Computed values

Ag2SiS3 in Cc / r2SCAN meta-GGA (remark: without LO-TO splitting) / highest Γ-point phonon frequency: 576 1/cm
In2Ga3As4Sb in R3m, on the lattice of In2Ga3P4Sb / PET-MAD-S 1.6 (machine-learned potential) (remark: without LO-TO splitting) / highest Γ-point phonon frequency: 292 1/cm
Cu2SiSe3 in Imm2 / PET-OMat-S (machine-learned potential) (remark: without LO-TO splitting) / highest Γ-point phonon frequency: 406 1/cm
W2IrNi in Pmm2 / DFT (PBEsol) (remark: without LO-TO splitting) / highest Γ-point phonon frequency: 230 1/cm